Calculations on Ca2LaInSe4 (P2/m) with DFT (r2SCAN) yield a mean distance from Se to its 6 nearest neighbours of 3.062 Å.
With DFT (r2SCAN), we obtain for ordered Sc4Se2.5S0.5 (Immm) a mean distance from Se to its 6 nearest neighbours of 2.682 Å.
Calculations on La5TlSe2S2 (Cm) with DFT (r2SCAN) yield a mean distance from Se to its 6 nearest neighbours of 3.074 Å and a mean distance from S to its 6 nearest neighbours of 3.024 Å.
With DFT (r2SCAN), we obtain for Sc8Sn2Se3S3 (C2/m) a mean distance from Se to its 6 nearest neighbours of 2.731 Å and a mean distance from S to its 6 nearest neighbours of 2.714 Å.
With DFT (PBEsol), we obtain for Sn2Ge6Se3STe4 (Pm) a mean distance from Se to its 6 nearest neighbours of 2.857 Å and a mean distance from S to its 6 nearest neighbours of 2.846 Å.
Calculations on Sc3As2Se (C2/c) with DFT (r2SCAN) yield a mean distance from Se to its 6 nearest neighbours of 2.778 Å.
Calculations on PbSn3Te2Se2 (Cmmm) with DFT (PBEsol) yield a mean distance from Se to its 6 nearest neighbours of 3.088 Å.
With DFT (r2SCAN), we obtain for Sc6As4SeS (C2) a mean distance from Se to its 6 nearest neighbours of 2.771 Å and a mean distance from S to its 6 nearest neighbours of 2.705 Å.
With hybrid DFT (HSE06), we obtain for Pb4CdSeS2Te2 (C2/m) a mean distance from Se to its 6 nearest neighbours of 2.994 Å and a mean distance from S to its 6 nearest neighbours of 2.971 Å.
With hybrid DFT (HSE06), we obtain for ordered Ba0.2Ca0.8Se (C2/m) a mean distance from Se to its 6 nearest neighbours of 3.048 Å.
With DFT (PBEsol), we obtain for NaLa2TlSe2S2 (P2/m) a mean distance from Se to its 6 nearest neighbours of 3.055 Å and a mean distance from S to its 6 nearest neighbours of 3.063 Å.